Computed values

crystal; symmetry; case; method; substitution energy [eV]
C2 Li1 Lu1 O6; R-3; Zn replacing Li (Zn_Li), 1 in every 4 substituted; r2SCAN+D4; 4.8